Calculated properties

formula & case & theory & remark & result \\
\hline
(101) surface of α-cristobalite SiO₂ bearing 2.4 trimethylsiloxy and 2.4 OH groups per nm² & etch step (*O)Si(CH3)3 + FNO(g) → (*O)SiF(CH3)2 + CH3(NO)(g) (FNO replacing CH3), surface unit cell of 1.63 nm² & transition-state theory on ωB97M-V//r2SCAN+rVV10 & r2SCAN+rVV10 missed its lab check on barriers; a lower path may exist & log10 of the gas-surface reaction rate per open site in s⁻¹ at 1 Torr and 25 °C, gas phase as the initial state -23.6; log10 of the gas-surface reaction rate per open site in s⁻¹ at 1 Torr and 250 °C, gas phase as the initial state -13.3; log10 of the gas-surface reaction rate per open site in s⁻¹ at 1 Torr and 600 °C, gas phase as the initial state -7.6; log10 k (k in s⁻¹) at 25 °C, starting from the adsorbed state -15.0 \\
Si(111) terminated with one H per outermost Si atom & etch step (*Si)GeH3 + HF(g) → *SiH + GeH3F(g) (HF breaking the last Ge-Si back bond), surface unit cell of 1.15 nm² & transition-state theory on RPBE//r2SCAN+rVV10 & r2SCAN+rVV10 missed its lab check on barriers & log10 of the gas-surface reaction rate per open site in s⁻¹ at 1 Torr and 25 °C, gas phase as the initial state -28.0; log10 of the gas-surface reaction rate per open site in s⁻¹ at 1 Torr and 250 °C, gas phase as the initial state -14.8; log10 of the gas-surface reaction rate per open site in s⁻¹ at 1 Torr and 600 °C, gas phase as the initial state -7.6 \\